Simulation summary

Calculations on C14H14CdO8 (space group P-1) with r2SCAN+rVV10 yield a m*_DOS (electrons) of 5.7 m₀, a 300 K effective density of conduction-band states NC of 3.4e+20 per cm³, an energy separation to the next conduction band of 0.21 eV, an effective mass (holes) of 7.2 m₀, a hole DOS mass mdh of 8.3 m₀ and an effective density of states in the valence band at room temperature of 6e+20 per cm³.

Calculations on Rb2Al2O(OH)6 (space group Aea2) with r2SCAN + spin-orbit coupling yield a VB spin splitting of 0.00 meV and an energy separation of the spin-split conduction bands of 0.00 meV.

Calculations on SrPt2Ga5 (space group Immm) with r2SCAN yield an unscreened intraband plasma energy of 5.08 eV, a lowest of the three principal unscreened plasma energies of 4.40 eV, a lowest plasmon frequency of 13.99 eV, a negative of the ratio of the real to the imaginary part of the permittivity at 633 nm of 0.45, a solar energy absorption of an opaque layer of 36 % and a visible light transmission (VLT) through a 10 nm film of 21 %.

Calculations on Pd7InSb2As2 (space group I4/mmm) with r2SCAN yield a 4p-projected local density of states at the Fermi level per eV per arsenic atom of 0.47.

Calculations on CsTlPuCl6 (space group Cc) with r2SCAN+U yield a mean atomic volume of 32.5 Å³/atom.

Calculations on TiNb3Mo (space group Cm) with r2SCAN yield a C44 of 55.8 GPa, a C55 of 60.5 GPa, a C66 of 35.6 GPa, a C15 of 5.0 GPa, a C25 of -14.0 GPa and a C35 of 6.7 GPa.

With r2SCAN, we obtain for Y2Ru2Ir3B4 (space group Fmmm) an unscreened intraband plasma energy of 3.11 eV, a lowest of the three principal unscreened plasma energies of 2.81 eV, a lowest plasmon frequency of 19.87 eV, a solar energy absorption of an opaque layer of 48 %, a visible light transmission (VLT) through a 10 nm film of 25 % and a spectral width of the hyperbolic regime of 0.00 eV.

Calculations on C22H18N2O4 (space group P-1) with r2SCAN+rVV10 yield a principal EFG component Vzz at the N site of -7.40 ×10²¹ V/m², a (Vxx − Vyy)/Vzz at the N site of 0.12, a magnitude of CQ(N) of 3.66 MHz and a highest N NQR frequency of 2.85 MHz.

Calculations on Rb2NpI5Cl (space group I4mm) with r2SCAN+rVV10 yield a me* of 6.00 m₀.

Calculations on Sr2Cu3AuSn4 (space group P-4m2) with r2SCAN yield an average Bader volume per Sr atom of 19.6 Å^3, an average Bader volume per Cu atom of 18.6 Å^3, an average Bader volume per Au atom of 26.5 Å^3 and an average Bader volume per Sn atom of 26.6 Å^3.

With r2SCAN, we obtain for AgAsS2 (space group C2/c) a formation energy relative to the convex hull of 0.0 meV per atom, a cohesive energy (E_coh) of 3.09 eV/atom and a mass density of 4.50 g/cc. When AgAsS2 (smithite, C2/c) is measured, the density is 4.9 g/cm³.

Calculations on Sr2Fe2O5 (space group Pbam) with r2SCAN+U yield a C44 of 75.2 GPa, a C55 of 79.1 GPa and a C66 of 71.9 GPa.

Calculations on Tl2H2Se (space group C2/m) with r2SCAN+rVV10 yield a principal EFG component Vzz at the Se site of -1.42 ×10²¹ V/m² and a (Vxx − Vyy)/Vzz at the Se site of 0.40.

Calculations on Sc2PdAl6 (space group P-3m1) with r2SCAN yield a reflectivity at 450 nm of 54 %, a reflectivity at 550 nm of 58 %, a reflectivity at 633 nm of 59 % and a reflectivity at 650 nm of 59 %.

With r2SCAN, we obtain for barium chromate (space group I41/a) a shortest Cr–O distance of 1.64 Å and a shortest Ba–O distance of 2.77 Å.

Calculations on C9H10N2S2 (space group P-1) with r2SCAN+rVV10 yield an effective mass of holes at an angle of 6° to [01−1] of 0.85 m₀ and a valence-band hole effective mass at an angle of 8° to a of 6.1 m₀.

Calculations on Mg2HfPd2 (space group Cmmm) with r2SCAN yield a shortest Hf–Pd distance of 2.79 Å and a shortest Mg–Pd distance of 2.83 Å.

Calculations on RbAuO (space group I4/mmm) with r2SCAN yield a conduction-band effective mass parallel to the ab plane of 0.32 m₀ and a conduction-band effective mass along c of 6.0 m₀.

Calculations on Zr3VRu4 (space group P4/mmm) with r2SCAN yield a Zr 4d electron count per atom (filled states) of 2.9, a DOS-weighted average of E − EF over occupied Zr 4d states of -3.01 eV, a V 3d electron count per atom (filled states) of 3.7, a DOS-weighted average of E − EF over occupied V 3d states of -2.40 eV, a Ru 4d electron count per atom (filled states) of 7.4 and a DOS-weighted average of E − EF over occupied Ru 4d states of -2.88 eV.

Calculations on Co2Ni3Pt3 (space group Immm) with r2SCAN yield a μ_0M_s of 0.86 T and a spin polarization at EF of -75 %.

With r2SCAN, we obtain for SrZnGaGe2 (space group I-4m2) a principal EFG component Vzz at the Ge site of -5.73 ×10²¹ V/m², a (Vxx − Vyy)/Vzz at the Ge site of 0.56, a magnitude of CQ(Ge) of 27.1 MHz and a highest Ge NQR frequency of 4.41 MHz.

Calculations on Ag5F7 (space group P-1) with r2SCAN yield a net magnetization of 0.00 Bohr magnetons per atom.

Calculations on BaGdCl5 (space group C2/c) with HSE06 yield a computed band-gap energy of 5.23 eV.

With r2SCAN, we obtain for silica (space group C2/c) a shortest Si–O distance of 1.60 Å.